Computed values

Crystal & Space group & Case & Method & Remark & Result \\
\hline
Al$_3$Nb & #139 & Ni substitutional on Al ($\mathrm{Ni_{Al}}$), Al(4d) site in the D0_22 phase & RPBE + defect scattering theory & not checked against measurements; only the initial slope, as a whole at.% may add far less & residual resistivity in the dilute limit (averaged over directions) 114 μΩ cm per at.% \\
a-HfO$_2$ on a-InGaZnO$_4$ & - & O atom (bonded to 3 Hf at 2.10 to 2.14 Å; 5.7 Å into the amorphous HfO2 from the interface) in a stack & PBEsol ΔSCF on HSE06 geometries & atoms' shifts narrowly missed their lab check; one small model of the interface; the band offset between the layers probably has the wrong sign & core-level O 1s binding-energy shift (relative to the mean line inside the amorphous InGaZnO4) -0.63 eV; initial-state part of the O 1s shift (relative to the mean line inside the amorphous InGaZnO4) -0.78 eV; final-state (screening) part of the O 1s shift (relative to the mean line inside the amorphous InGaZnO4) 0.15 eV \\
gas-phase reaction Al(iPr-amd)I2 → AlI2 + iPr-amd & - & iPr-amd: N,N'-diisopropylacetamidinate & a collision-limit estimate on ωB97M-V//PBE0-D3(BJ) with Lindemann falloff & not checked against measurements & log10 of an upper bound on the rate constant in s⁻¹ (300 °C, in 100 Pa of N2) -26.4 \\
SiF$_3$CH$_3$(ads) on Si-terminated WSi$_2$(112), tetragonal phase & - & - & RPBE//rev-vdW-DF2 & the same calculation in rev-vdW-DF2 missed its lab check & adsorption energy (negative if bound) 0.12 eV; formation energy (against CH4(g), SiH4(g), HF(g) and H2(g)) -3.25 eV \\
A-type La$_2$O$_3$ & - & N substitutional on O ($\mathrm{N_{O}}$), charge 0, spin 1/2, on the O site with 6 La at a mean 2.73 Å, about D3d symmetry, nucleus: O with 4 La at 2.37 to 2.43 Å, 3.14 Å from the atom with the most spin, mean of 6 alike & PBEsol on HSE06 geometries & - & isotropic ¹⁷O hyperfine coupling a -0.41 MHz; axial ¹⁷O hyperfine coupling b (A∥ = a + 2b) -1.52 MHz; quadrupole coupling eQVzz/h of ¹⁷O -0.35 MHz; net spin on the atom (in its Voronoi cell) 0.009 electrons \\
WCl$_6$ on bare TiO$_2$ anatase (101) & - & adsorbed without dissociation, 0.86/nm² & ωB97M-V//r2SCAN+rVV10 & not checked against measurements; at best metastable, as a reacted form is lower in r2SCAN+rVV10 & adsorption energy (negative if bound) -0.81 eV \\
SiO$_2$(101) surface in the α-cristobalite phase with a silanol number of 4.9 OH/nm² (single silanols) & - & etch step (*O)3SiF + HF(g) + MeOH(g) → (*O)2SiF2 + *OH + CH3OH(g) (HF breaking the Si-O back bond, with MeOH as the proton's relay), in-plane cell area of 1.63 nm² & HSE06-D3(BJ)//r2SCAN+rVV10 with a CCSD(T) cluster correction & r2SCAN+rVV10 missed its lab check on barriers; a better way to the gas may need less & overall barrier (largest rise from any state to a later one, desorption included) 1.71 eV \\
polar o-phase (Pca21) Hf$_{0.5}$Zr$_{0.5}$O$_2$ (010) film with 6 layers of metal ions and vacuum on both sides & - & polar axis along c, alternating Hf and Zr planes, 1 HCl adsorbed per 27 Å² surface cell on each side & one-shot HSE06 on r2SCAN+rVV10 orbitals and geometries & this method missed its lab check; sensitive to the arrangement of H; the k-mesh can miss a band edge & ionisation energy (from the bulk band edge, mean of both faces) 9.02 eV \\